| compound | symmetry | theory | remark | result |
|---|---|---|---|---|
| KLu2Sc3Ir4Au2 | P4/mmm | PBEsol | - | surface energy weighted by Wulff facet area fractions 0.58 J m-2; proportion of the equilibrium particle surface occupied by the dominant facet type 72 %; flatness of the equilibrium crystal habit 4.86; elongation of the equilibrium morphology 1; Wulff shape sphericity Ψ 0.61; formation energy at a particle size of 5 nm -0.670 eV atom⁻¹ |
| Mg7Nb18O36 | Pm, no. 6 | PBEsol | - | surface energy weighted by Wulff facet area fractions 0.92 J m-2; proportion of the equilibrium particle surface occupied by the dominant facet type 60 %; flatness of the equilibrium crystal habit 3.14; elongation of the equilibrium morphology 1.06; Wulff shape sphericity Ψ 0.73; formation energy at a particle size of 5 nm -2.448 eV atom⁻¹ |
| PbSn7Te8 | Fm-3m, no. 225 | r²SCAN+rVV10 | - | surface energy weighted by Wulff facet area fractions 0.37 J m-2; flatness of the equilibrium crystal habit 1; elongation of the equilibrium morphology 1; Wulff shape sphericity Ψ 0.95; formation energy at a particle size of 5 nm -0.213 eV atom⁻¹ |
| NaIn6Sb6 | R-3m | r²SCAN+rVV10 | - | surface energy weighted by Wulff facet area fractions 0.39 J m-2; proportion of the equilibrium particle surface occupied by the dominant facet type 51 %; flatness of the equilibrium crystal habit 1.73; elongation of the equilibrium morphology 1; formation energy at a particle size of 5 nm -0.092 eV atom⁻¹ |
| SrTiN2 | P4/nmm, no. 129 | r2SCAN | - | surface energy weighted by Wulff facet area fractions 1.14 J m-2; proportion of the equilibrium particle surface occupied by the dominant facet type 42 %; flatness of the equilibrium crystal habit 1.68; elongation of the equilibrium morphology 1; Wulff shape sphericity Ψ 0.88; formation energy at a particle size of 5 nm -1.469 eV atom⁻¹ |
| TlY3F10 | Fm-3m, no. 225 | r2SCAN | - | surface energy weighted by Wulff facet area fractions 0.42 J m-2; flatness of the equilibrium crystal habit 1; elongation of the equilibrium morphology 1; formation energy at a particle size of 5 nm -4.078 eV atom⁻¹ |
| Ni5O2(OH)4F2 | P2/m, no. 10 | r²SCAN+U | - | surface energy weighted by Wulff facet area fractions 0.53 J m-2; proportion of the equilibrium particle surface occupied by the dominant facet type 32 %; flatness of the equilibrium crystal habit 1.28; elongation of the equilibrium morphology 1.9; Wulff shape sphericity Ψ 0.83; formation energy at a particle size of 5 nm -1.345 eV atom⁻¹ |
| In2Zr9N8 | P-3m1, no. 164 | r2SCAN | - | surface energy weighted by Wulff facet area fractions 0.98 J m-2; proportion of the equilibrium particle surface occupied by the dominant facet type 62 %; flatness of the equilibrium crystal habit 3.25; elongation of the equilibrium morphology 1; Wulff shape sphericity Ψ 0.72; formation energy at a particle size of 5 nm -1.524 eV atom⁻¹ |
| CsCaSb | P4/nmm, no. 129 | r²SCAN+rVV10 | - | surface energy weighted by Wulff facet area fractions 0.34 J m-2; proportion of the equilibrium particle surface occupied by the dominant facet type 51 %; flatness of the equilibrium crystal habit 2.57; elongation of the equilibrium morphology 1; Wulff shape sphericity Ψ 0.79; formation energy at a particle size of 5 nm -0.894 eV atom⁻¹ |
| CsHf24Sb20Te8 | P-6m2, no. 187 | r²SCAN+rVV10 | - | surface energy weighted by Wulff facet area fractions 0.34 J m-2; proportion of the equilibrium particle surface occupied by the dominant facet type 76 %; flatness of the equilibrium crystal habit 5.97; elongation of the equilibrium morphology 1; Wulff shape sphericity Ψ 0.56; formation energy at a particle size of 5 nm -0.570 eV atom⁻¹ |
| BiAlO3 | I4/m, no. 87 | r²SCAN+rVV10 | - | surface energy weighted by Wulff facet area fractions 1.10 J m-2; proportion of the equilibrium particle surface occupied by the dominant facet type 49 %; flatness of the equilibrium crystal habit 1; elongation of the equilibrium morphology 1.26; Wulff shape sphericity Ψ 0.92; formation energy at a particle size of 5 nm -2.240 eV atom⁻¹ |
| SrNb3O6 | P6322, no. 182 | r2SCAN | with most of the surface rearranged | surface energy weighted by Wulff facet area fractions 1.27 J m-2; flatness of the equilibrium crystal habit 1.22; elongation of the equilibrium morphology 1; Wulff shape sphericity Ψ 0.94; formation energy at a particle size of 5 nm -2.721 eV atom⁻¹ |
| CsLaO2 | R-3m, no. 166 | r2SCAN | - | surface energy weighted by Wulff facet area fractions 0.39 J m-2; proportion of the equilibrium particle surface occupied by the dominant facet type 78 %; flatness of the equilibrium crystal habit 1.29; elongation of the equilibrium morphology 1; Wulff shape sphericity Ψ 0.84; formation energy at a particle size of 5 nm -2.724 eV atom⁻¹ |
| CaSn2P2 | R-3m, no. 166 | r2SCAN | - | surface energy weighted by Wulff facet area fractions 0.26 J m-2; proportion of the equilibrium particle surface occupied by the dominant facet type 55 %; flatness of the equilibrium crystal habit 2.38; elongation of the equilibrium morphology 1; Wulff shape sphericity Ψ 0.76; formation energy at a particle size of 5 nm -0.528 eV atom⁻¹ |
| CsGaSe3 | P21/c, no. 14 | r²SCAN+rVV10 | - | surface energy weighted by Wulff facet area fractions 0.25 J m-2; proportion of the equilibrium particle surface occupied by the dominant facet type 46 %; flatness of the equilibrium crystal habit 1.07; elongation of the equilibrium morphology 2.43; Wulff shape sphericity Ψ 0.84; formation energy at a particle size of 5 nm -0.869 eV atom⁻¹ |
| CsScSe2 | R-3m, no. 166 | r²SCAN+rVV10 | - | surface energy weighted by Wulff facet area fractions 0.39 J m-2; proportion of the equilibrium particle surface occupied by the dominant facet type 84 %; flatness of the equilibrium crystal habit 1; elongation of the equilibrium morphology 1.17; Wulff shape sphericity Ψ 0.84; formation energy at a particle size of 5 nm -1.766 eV atom⁻¹ |
| RbAsS6 | Pmn21, no. 31 | r²SCAN+rVV10 | - | surface energy weighted by Wulff facet area fractions 0.16 J m-2; proportion of the equilibrium particle surface occupied by the dominant facet type 35 % |
| rock salt strontium monoxide | - | r2SCAN | - | surface energy weighted by Wulff facet area fractions 0.62 J m-2; proportion of the equilibrium particle surface occupied by the dominant facet type 100 %; flatness of the equilibrium crystal habit 1; elongation of the equilibrium morphology 1; Wulff shape sphericity Ψ 0.81; formation energy at a particle size of 5 nm -2.876 eV atom⁻¹ |
| K4PtSn9 | I4mm | r²SCAN+rVV10 | - | surface energy weighted by Wulff facet area fractions 0.20 J m-2; flatness of the equilibrium crystal habit 1 |
| Hf8Cd2Al2N5 | P3m1 | r2SCAN | - | surface energy weighted by Wulff facet area fractions 1.20 J m-2; proportion of the equilibrium particle surface occupied by the dominant facet type 50 %; flatness of the equilibrium crystal habit 2.01; elongation of the equilibrium morphology 1; Wulff shape sphericity Ψ 0.79; formation energy at a particle size of 5 nm -1.061 eV atom⁻¹ |
| Ba2PtZnC6 | P-6m2, no. 187 | r²SCAN+rVV10 | - | surface energy weighted by Wulff facet area fractions 1.13 J m-2; proportion of the equilibrium particle surface occupied by the dominant facet type 44 %; flatness of the equilibrium crystal habit 2.52; elongation of the equilibrium morphology 1; Wulff shape sphericity Ψ 0.82; formation energy at a particle size of 5 nm -0.174 eV atom⁻¹ |
| Tl2TiNb12O33 | Cmmm, no. 65 | r2SCAN | - | surface energy weighted by Wulff facet area fractions 0.33 J m-2; proportion of the equilibrium particle surface occupied by the dominant facet type 70 %; flatness of the equilibrium crystal habit 5.46; elongation of the equilibrium morphology 1.23; Wulff shape sphericity Ψ 0.57; formation energy at a particle size of 5 nm -2.727 eV atom⁻¹ |
| Nd7B8C8TeSeS3 | Aea2, no. 41 | r²SCAN+rVV10 | - | surface energy weighted by Wulff facet area fractions 0.64 J m-2; proportion of the equilibrium particle surface occupied by the dominant facet type 71 %; flatness of the equilibrium crystal habit 5.3; elongation of the equilibrium morphology 1.01; Wulff shape sphericity Ψ 0.60; formation energy at a particle size of 5 nm -0.871 eV atom⁻¹ |
| Sc2Zr2GeS8 | C2/m, no. 12 | r2SCAN | - | surface energy weighted by Wulff facet area fractions 0.22 J m-2; proportion of the equilibrium particle surface occupied by the dominant facet type 65 %; flatness of the equilibrium crystal habit 4.72; elongation of the equilibrium morphology 1.12; Wulff shape sphericity Ψ 0.61; formation energy at a particle size of 5 nm -1.628 eV atom⁻¹ |